Simulation summary

The (V_O + Sr_Zr) complex in baddeleyite (zirconium dioxide) (charge -1, spin 1/2, on the O site with 3 Zr at a mean 2.09 Å, about C1 symmetry, nucleus: Sr with 6 O at 2.29 to 2.53 Å, part of the defect, 3.78 Å from the atom with the most spin) was studied in HSE (remark: the isotropic part lacks core polarization), where its smallest-magnitude principal value of the ⁸⁷Sr hyperfine tensor equals -47.6 MHz, its strontium-87 hyperfine tensor eigenvalue with the middle absolute value equals -48.0 MHz and its largest-magnitude principal value of the ⁸⁷Sr hyperfine tensor equals -66.0 MHz.